DFT results

At the DD-PBE0 on r²SCAN geometries level, a single Al interstitial in amorphous SiOₓ, x = 1.75 (charge state +1, averaged over cells) (remark: not checked against measurements; the glass is a bond-switching model) shows an E$_m$ for migration 10 Å away from the lowest-energy site of 2.22 eV. At the r²SCAN+rVV10 on r²SCAN geometries level, amorphous Si$_4$O$_5$N$_2$ with one added Ru atom (charge state 0, averaged over cells) (remark: not checked against measurements; a learned potential made the glass) shows an E$_m$ for migration 10 Å away from the lowest-energy site of 2.97 eV. At the r²SCAN+rVV10 on r²SCAN geometries level, amorphous Al$_2$SiO$_5$ with one added Ru atom (charge state 0, averaged over cells) (remark: not checked against measurements; a learned potential made the glass; an electronic state is unsure) shows an E$_m$ for migration 10 Å away from the lowest-energy site of 2.92 eV. At the r2SCAN meta-GGA level, amorphous SiO$_2$ with one added Li atom (charge state +1, averaged over cells) (remark: this method missed its lab check; a learned potential made the glass) shows an E$_m$ for migration 10 Å away from the lowest-energy site of 0.59 eV. According to DD-PBE0 on r²SCAN geometries, amorphous Si$_3$N$_4$ with one added La atom (charge state +1, averaged over cells) (remark: not checked against measurements; a learned potential made the glass; the guest binds to a flaw of the glass in some cells; a lower path may be missing; an electronic state is unsure) has an E$_m$ for migration 10 Å away from the lowest-energy site of 6.98 eV. According to DD-PBE0 on r²SCAN geometries, amorphous TiO$_2$ with one added Zn atom (charge state +2, averaged over cells) (remark: not checked against measurements; a learned potential made the glass) has an E$_m$ for migration 10 Å away from the lowest-energy site of 2.03 eV. According to r2SCAN meta-GGA, amorphous Al$_2$O$_3$ with one added Ni atom (charge state 0, averaged over cells) (remark: not checked against measurements; a learned potential made the glass) has an E$_m$ for migration 10 Å away from the lowest-energy site of 2.07 eV. At the HSE06 on r²SCAN geometries level, an extra Na atom in organosilicate glass (SiCOH) with two methyl groups to three Si (charge +1, mean over cells) (remark: not checked against measurements; the glass is a bond-switching model) shows an E$_m$ for migration 10 Å away from the lowest-energy site of 0.80 eV. At the HSE06 on r²SCAN geometries level, amorphous As$_2$Se$_3$ with one added Cu atom (charge state +1, averaged over cells) (remark: the same calculation in r2SCAN missed its lab check; a learned potential made the glass; the guest binds to a flaw of the glass in some cells) shows an E$_m$ for migration 10 Å away from the lowest-energy site of 0.78 eV. According to r2SCAN meta-GGA, K dissolved interstitially in a-SiCN:H with 39% H (charge state +1, averaged over cells) (remark: not checked against measurements; the glass is a bond-switching model) has an E$_m$ for migration 10 Å away from the lowest-energy site of 0.79 eV. At the r2SCAN meta-GGA level, an extra Rb atom in amorphous SiO2 (charge +1, mean over cells) (remark: this method missed its lab check; a learned potential made the glass) shows an E$_m$ for migration 10 Å away from the lowest-energy site of 1.06 eV. At the r²SCAN+rVV10 on r²SCAN geometries level, an extra Li atom in hydrogenated amorphous silicon, with 10% H (charge +1, mean over cells) (remark: not checked against measurements; a learned potential made the glass; a saddle is unconfirmed) shows an E$_m$ for migration 10 Å away from the lowest-energy site of 0.84 eV. At the HSE06 on r²SCAN geometries level, an extra Cd atom in amorphous SiO2 (charge 0, mean over cells) (remark: not checked against measurements; a learned potential made the glass) shows an E$_m$ for migration 10 Å away from the lowest-energy site of 1.58 eV. According to HSE06 on r²SCAN geometries, amorphous GeSe$_2$ with one added Co atom (charge state +1, averaged over cells) (remark: not checked against measurements; a learned potential made the glass; the guest binds to a flaw of the glass in some cells) has an E$_m$ for migration 10 Å away from the lowest-energy site of 0.96 eV. According to r2SCAN meta-GGA, a single Rb atom inserted into an amorphous SiN:H network with 20 at.% H (charge state +1, averaged over cells) (remark: not checked against measurements; the glass is a bond-switching model; the guest binds to a flaw of the glass in some cells; a lower path may be missing) has an E$_m$ for migration 10 Å away from the lowest-energy site of 2.67 eV. At the PBEsol on r²SCAN geometries level, Zn dissolved interstitially in a-SiCN:H with 21% H (charge state 0, averaged over cells) (remark: not checked against measurements; the glass is a bond-switching model; the guest binds to a flaw of the glass in some cells; may be too low, as a lower state was found; an electronic state is unsure; a lower path may be missing) shows an E$_m$ for migration 10 Å away from the lowest-energy site of 2.84 eV. At the PBEsol on r²SCAN geometries level, an extra Al atom in low-density amorphous SiO$_2$ (charge state 0, averaged over cells) (remark: not checked against measurements; the glass is a bond-switching model) shows an E$_m$ for migration 10 Å away from the lowest-energy site of 1.95 eV. At the HSE06 on r²SCAN geometries level, an extra K atom in amorphous Zn2SiO4 (charge +1, mean over cells) (remark: not checked against measurements; a learned potential made the glass; a lower path may be missing) shows an E$_m$ for migration 10 Å away from the lowest-energy site of 2.62 eV. According to r²SCAN+rVV10 on r²SCAN geometries, one extra Mo atom in phosphosilicate glass whose P:Si atomic ratio is 1:8 (charge state +1, averaged over cells) (remark: not checked against measurements; the glass is a bond-switching model; an electronic state is unsure; a lower path may be missing) has an E$_m$ for migration 10 Å away from the lowest-energy site of 2.19 eV. At the PBEsol on r²SCAN geometries level, an extra Na atom in amorphous LaAlO3 (charge +1, mean over cells) (remark: not checked against measurements; a learned potential made the glass) shows an E$_m$ for migration 10 Å away from the lowest-energy site of 1.79 eV. At the DD-PBE0 on r²SCAN geometries level, an extra Cu atom in amorphous Ta2O5 (charge +1, mean over cells) (remark: not checked against measurements; a learned potential made the glass) shows an E$_m$ for migration 10 Å away from the lowest-energy site of 0.88 eV. According to HSE06 on r²SCAN geometries, amorphous Hf$_2$Si$_2$O$_5$N$_2$ with one added Cu atom (charge state 0, averaged over cells) (remark: not checked against measurements; a learned potential made the glass; charge or spin leaves the guest in some cells) has an E$_m$ for migration 10 Å away from the lowest-energy site of 1.50 eV. According to r²SCAN+rVV10 on r²SCAN geometries, amorphous Ga$_2$O$_3$ with one added Ru atom (charge state +3, averaged over cells) (remark: not checked against measurements; a learned potential made the glass; a saddle is unconfirmed; a lower path may be missing) has an E$_m$ for migration 10 Å away from the lowest-energy site of 4.54 eV. At the r2SCAN meta-GGA level, an extra Zn atom in hydrogenated amorphous silicon carbide (SiC:H) with 42% H (charge 0, mean over cells) (remark: not checked against measurements; the glass is a bond-switching model) shows an E$_m$ for migration 10 Å away from the lowest-energy site of 2.26 eV.